Calculated properties

Task: estimate the GGA-PBEsol result for indium mononitride [P42/mnm, No. 136].
Answer: arithmetic mean of the Voigt and Reuss shear moduli 44.52 GPa, polycrystalline Young's modulus (Hill) 119.4 GPa, second-order elastic constant C11 159.9 GPa, second-order elastic constant C12 95.17 GPa, second-order elastic constant C13 100.8 GPa and second-order elastic constant C33 233.3 GPa

Q: What does PET-OMat-S (machine-learned potential) give for AgCl3 [R-3m]?
A: The arithmetic mean of the Voigt and Reuss shear moduli is 4.00 GPa, the polycrystalline Young's modulus (Hill) is 11.37 GPa, the second-order elastic constant C11 is 23.33 GPa, the second-order elastic constant C12 is 15.77 GPa, the second-order elastic constant C13 is 26.81 GPa and the second-order elastic constant C33 is 85.03 GPa.

Q: What does SevenNet-0 (machine-learned potential) give for LiScBi2O6 [R3]?
A: The arithmetic mean of the Voigt and Reuss shear moduli is 33.10 GPa, the polycrystalline Young's modulus (Hill) is 83.49 GPa, the second-order elastic constant C11 is 159.2 GPa, the second-order elastic constant C12 is 70.90 GPa, the second-order elastic constant C13 is 44.13 GPa and the second-order elastic constant C33 is 41.35 GPa.

Q: What does SevenNet-0 (machine-learned potential) give for Ca2 Mg1 O6 S1 [Fm-3m, No. 225]?
A: The arithmetic mean of the Voigt and Reuss shear moduli is 74.40 GPa, the polycrystalline Young's modulus (Hill) is 193.2 GPa, the second-order elastic constant C11 is 248.6 GPa, the second-order elastic constant C12 is 115.4 GPa, the second-order elastic constant C44 is 80.09 GPa and the Poisson's ratio (Voigt–Reuss–Hill average) is 0.298.

Q: What does r2SCAN+D3(BJ) give for P2Te3 [P-3m1] (on the lattice of As2Te3)?
A: The arithmetic mean of the Voigt and Reuss shear moduli is 13.66 GPa, the polycrystalline Young's modulus (Hill) is 31.69 GPa and the Poisson's ratio (Voigt–Reuss–Hill average) is 0.160.

Task: estimate the PET-MAD-S 1.6 (machine-learned potential) result for Ge2 Ru1 Tl3 Y3 [P-62m, No. 189].
Answer: arithmetic mean of the Voigt and Reuss shear moduli 38.56 GPa, polycrystalline Young's modulus (Hill) 99.04 GPa, second-order elastic constant C11 118.7 GPa, second-order elastic constant C12 48.32 GPa, second-order elastic constant C13 57.90 GPa and second-order elastic constant C33 123.8 GPa

Q: What does PET-OMat-S+D3(BJ) (machine-learned potential) give for Ga5 In2 P7 [R3m, No. 160]?
A: The arithmetic mean of the Voigt and Reuss shear moduli is 41.62 GPa, the polycrystalline Young's modulus (Hill) is 105.5 GPa, the second-order elastic constant C11 is 136.5 GPa, the second-order elastic constant C12 is 46.30 GPa, the second-order elastic constant C13 is 39.33 GPa and the second-order elastic constant C33 is 156.1 GPa.

Task: estimate the SevenNet-l3i5 (machine-learned potential) result for yttrium titanium tantalum oxide [P-31c, No. 163].
Answer: arithmetic mean of the Voigt and Reuss shear moduli 70.36 GPa, polycrystalline Young's modulus (Hill) 182.7 GPa, second-order elastic constant C11 297.2 GPa, second-order elastic constant C12 136.9 GPa, second-order elastic constant C13 97.74 GPa and second-order elastic constant C33 171.6 GPa

Task: estimate the PET-OMat-S (machine-learned potential) result for Ce1 Pt1 [Pm-3m, No. 221].
Answer: arithmetic mean of the Voigt and Reuss shear moduli 11.22 GPa, polycrystalline Young's modulus (Hill) 32.25 GPa, E − E(Cmcm) 123.7 meV per atom, Poisson's ratio (Voigt–Reuss–Hill average) 0.437, longitudinal acoustic velocity (polycrystalline average) 2.872 km s⁻¹ and S-wave velocity of the polycrystalline material 0.959 km s⁻¹

Q: What does r2SCAN+D3(BJ) give for Br1 I5 Zr2 [Amm2, No. 38]?
A: The arithmetic mean of the Voigt and Reuss shear moduli is 8.21 GPa, the polycrystalline Young's modulus (Hill) is 19.99 GPa and the Poisson's ratio (Voigt–Reuss–Hill average) is 0.218.

Task: estimate the MACE-MPA-0 (machine-learned potential) result for Ag1 O6 Ru1 Ta1 [P312, No. 149].
Answer: arithmetic mean of the Voigt and Reuss shear moduli 21.97 GPa, polycrystalline Young's modulus (Hill) 59.51 GPa, second-order elastic constant C11 169.0 GPa, second-order elastic constant C12 85.30 GPa, second-order elastic constant C13 32.48 GPa and second-order elastic constant C33 66.73 GPa

Task: estimate the MACE-MPA-0 (machine-learned potential) result for Ge3 Hf2 Nb2 [R-3m, No. 166].
Answer: arithmetic mean of the Voigt and Reuss shear moduli 35.19 GPa, polycrystalline Young's modulus (Hill) 95.81 GPa, second-order elastic constant C11 143.7 GPa, second-order elastic constant C12 89.91 GPa, second-order elastic constant C13 105.7 GPa and second-order elastic constant C33 153.8 GPa